First-principles data

ordered CrCl₁.₅I₁.₅ in Amm2, #38 was studied in HSE03, where its theoretical band gap equals 1.67 eV.
Within DFT (PBEsol), SrAl₂HfO₆ in P4/mmm, #123 is found to have a theoretical band gap of 2.08 eV.
Within WC, akimotoite (MgSiO3) in R-3 (-1.5% biaxial strain in the (0001) plane) is found to have a theoretical band gap of 6.48 eV. In the lab, unstrained MgSiO3 (enstatite, Pbca) shows a band gap of 8.8 eV (300 K, normal-incidence specular reflectance).
Within GW (G0W0@PBE), ordered SnZr₀.₅Ti₀.₅O₃ in P4mm, #99 (lattice fixed to that of Pb₂ZrTiO₆) is found to have a theoretical band gap of 2.21 eV.
Zn₂InAlO₅ in P6₃/mmc, #194 ((0001) biaxial strain, ε = +2%) was studied in DFT (r2SCAN), where its theoretical band gap equals 2.07 eV.
diruthenium phosphide in Fm3̄m, #225 was studied in DFT (r2SCAN), where its theoretical band gap equals 0.00 eV.
SnZnTe₂ in P6₃mc, #186 was studied in AM05, where its theoretical band gap equals 0.36 eV.
Within DFT (PBEsol), TiNiCuAl in P4mm, #99 is found to have a theoretical band gap of 0.00 eV.
Within rev-vdW-DF2, hexagonal GST-225 in P3̄m1, #164 (remark: doubtful: the k-points may have missed a band edge, or a crossing of bands) is found to have a theoretical band gap of 0.26 eV. When Ge2Sb2Te5 (P-3m1) is measured, the optical gap is 0.5 eV (hexagonal).
ordered W₀.₂₅Mo₀.₇₅SSe in Pm, #6 was studied in vdW-DF-cx, where its theoretical band gap equals 0.74 eV.
chalcopyrite copper indium selenide in I4̄2d, #122 ((001) biaxial strain, ε = -0.5%) was studied in DFT (PBEsol), where its theoretical band gap equals 0.00 eV. In the lab, unstrained CuInSe2 (chalcopyrite, I-42d) shows a band gap of 1.0 eV (direct).
SnTe2 in Fd-3m was studied in HSEsol, where its theoretical band gap equals 0.00 eV.